Simulation summary

rhombohedral CsRb$_2$Ag$_3$Bi$_2$ [No. 160], element: Rb / r²SCAN, harmonic / RMS displacement of Rb along one axis at 298 K (r2SCAN) 0.239 Å